## SiHMe3 adsorbed on bare cubic TaN(100), distorted, not dissociated, surface concentration 0.65E14 cm-2
r²SCAN+rVV10 results
remark: the thin slab distorts; the surface is metastable, as it has a lower form; at best metastable, as a reacted form is lower in r2SCAN+rVV10
closest bonding distance of adsorbate H to surface Ta: 2.00 angstrom
largest Δr(Si–H) upon adsorption: 0.021 angstrom